* TiNiCu2 intermetallic (space group I4/mmm): r2SCAN meta-GGA formation enthalpy -0.2 eV per atom
* calcium silver molybdenum oxide (CaAgMo2O8) (space group P21): r2SCAN+U formation enthalpy -2.0 eV per atom
* WCoB (space group Pnma): r2SCAN meta-GGA formation enthalpy -0.4 eV per atom
* HfIrLaO6Sr (space group Pc): r2SCAN meta-GGA formation enthalpy -2.9 eV per atom
* vanadium tungsten germanide (VW4Ge) (space group I4/mmm): r2SCAN meta-GGA formation enthalpy 0.0 eV per atom
* B4O8Th (space group C2/m): HSE06 hybrid DFT formation enthalpy -2.8 eV per atom
* vanadium silicide (VSi3) (space group Cmcm): r2SCAN meta-GGA formation enthalpy 0.1 eV per atom
* C2NTi3 (space group P-3m1): r2SCAN meta-GGA formation enthalpy -1.3 eV per atom
* Mg3OsI8 (space group P63mc): HSE06+D3 formation enthalpy -0.8 eV per atom
* Ta6Ga2Ge9As (space group C2): r2SCAN meta-GGA formation enthalpy -0.2 eV per atom
* scandium zinc telluride (Sc2ZnTe) (space group Cmcm): r2SCAN meta-GGA formation enthalpy -0.8 eV per atom
* MgB2C2 (space group P2221): GGA-PBEsol formation enthalpy -0.1 eV per atom
* Bi3Li2RbS3Se3 (space group C2/m): r2SCAN+rVV10 formation enthalpy -0.9 eV per atom
* calcium nickel antimonide (CaNiSb2) (space group I-42d): HSE06+D3 formation enthalpy -0.5 eV per atom
* CaSi2Se5 (space group Cmce): r2SCAN meta-GGA formation enthalpy -0.9 eV per atom
* ordered Ge0.25Si0.75C (space group P63mc): r2SCAN+rVV10 formation enthalpy -0.2 eV per atom
* potassium nickel aluminum oxide (KNi2AlO6) (space group Cmcm): r2SCAN+U formation enthalpy -1.7 eV per atom
* barium niobium fluoride (BaNbF6) (space group R-3m): r2SCAN meta-GGA formation enthalpy -3.6 eV per atom
* VFe4Co3 (space group R-3m): r2SCAN meta-GGA formation enthalpy -0.1 eV per atom
* NbSbO4 (space group Cc): r2SCAN meta-GGA formation enthalpy -2.3 eV per atom
* Ni3SiTe5 (space group P31m): DFT-LDA formation enthalpy -0.2 eV per atom
* ZnAl2SiN4 (space group Pc): HSE06 hybrid DFT formation enthalpy -1.2 eV per atom
* Te2Se (space group P63mc): r2SCAN+rVV10 formation enthalpy 0.0 eV per atom
* NaMn7Ir6As (space group P4/nmm): r2SCAN meta-GGA formation enthalpy -0.5 eV per atom
* ruthenium iridium fluoride (RuIrF6) (space group R-3): r2SCAN meta-GGA formation enthalpy -1.7 eV per atom
* Li4CaZn intermetallic (space group Cmmm): r2SCAN meta-GGA formation enthalpy 0.0 eV per atom
* magnesium scandium oxide (MgSc2O4) (space group Fd-3m): r2SCAN meta-GGA formation enthalpy -3.6 eV per atom
* Ba3Ge4S (space group I4/mcm): r2SCAN meta-GGA formation enthalpy -1.1 eV per atom
* Pt2PbSn3 intermetallic (space group Pn-3m): r2SCAN meta-GGA formation enthalpy -0.4 eV per atom
* AsBiMgO6Zn (space group P21/m): r2SCAN meta-GGA formation enthalpy -1.8 eV per atom
* Th3Te (space group Pbcm): GGA-PBEsol formation enthalpy -0.4 eV per atom
* palladium indium germanide (Pd5In2Ge) (space group Pbam): r2SCAN meta-GGA formation enthalpy -0.5 eV per atom